PBE gives NbSiC2 (P63mc) a formation energy of 0.10 eV atom⁻¹.
PBEsol gives CoAs (P63/mmc) a formation energy of -0.34 eV atom⁻¹. Experiment gives CoAs (CoP type, Pnma) a formation enthalpy of -13.6 kcal/mol (298 K).
PBEsol gives Re3Si (Pm-3n, #223) a formation energy of 0.22 eV atom⁻¹. Measurements on Re3Si (phase not stated) find a formation enthalpy of -12.6 kcal/mol (298 K).
r2SCAN+rVV10 gives Ti2MoSe6 (C2/m, #12) a formation energy of -1.01 eV atom⁻¹.
PET-OMat-S (machine-learned potential) gives PtWSe2Te2 (P2/m, #10) (remark: doubtful: it includes the strain energy of another functional's geometry) a formation energy of -0.13 eV atom⁻¹.
PBEsol predicts that TiW2ZrSi4 (Pm, #6) has a formation energy of -0.44 eV atom⁻¹.
MACE-MPA-0 (machine-learned potential) predicts that ZnCdSn2O4 (Pm, #6) has a formation energy of -1.29 eV atom⁻¹.
PBEsol predicts that AsNbSe2Te2 (P-6m2, #187) (remark: doubtful: it includes the strain energy of another functional's geometry) has a formation energy of -0.33 eV atom⁻¹.